DFT results

DFT-r2SCAN run on ScZrN₂ (space group P4/mmm, tetragonal) finished: ρ_ph(300 K) along the best-conducting direction (r2SCAN) = 10.12 μΩ·cm, ρ_max/ρ_min over crystal directions in r2SCAN = 1.09, Ziman resistivity ρ_e-ph at T = 77 K (r²SCAN) = 0.56 μΩ·cm, temperature coefficient of resistivity (TCR) due to electron-phonon scattering at 300 K, calculated with r2SCAN = 0.482 % per K, Drude relaxation time at 300 K (r2SCAN) = 10.3 fs, plasma energy ħω_p (r2SCAN) = 6.65 eV
r2SCAN+rVV10 run on Lu2Ir (space group Pnma) finished: magnetic moment per atom = 0.00 μB/atom
DFT-r2SCAN run on SmCu₂Ge₂ (space group I4/mmm, tetragonal) finished: K_0 = 110 GPa
DFT-r2SCAN run on Ni₅GaAl₂ (space group Cmmm, orthorhombic) finished: formation energy = -0.50 eV per atom
G₀W₀@r2SCAN run on Ta₂SbO₆F (space group Imma, orthorhombic) finished: calculated E_g (G0W0) = 3.61 eV
r2SCAN+D4 run on C₂O (space group Cmcm, orthorhombic) finished: sliding barrier ΔE_slide = 2.65 meV Å⁻², interlayer sliding barrier (at the harder gap if there are two) = 2.65 meV Å⁻²
DFT-r2SCAN run on CaNiIn₂ (0 1 0) (space group Cmcm, orthorhombic), without spin polarization finished: work function = 2.76 eV
DFT-r2SCAN run on TiFe₂Al₅ (space group I4/mmm, tetragonal) finished: majority-minus-minority spin polarisation of the current = 48 %, lowest Drude plasma frequency in any crystal direction = 2.28 eV, largest principal plasma frequency = 3.64 eV, ρ × λ = 20.0 10⁻¹⁶ Ω m², ρ_0λ along the optimal transport axis = 16.6 10⁻¹⁶ Ω m², ρλ along the worst axis = 34.1 10⁻¹⁶ Ω m²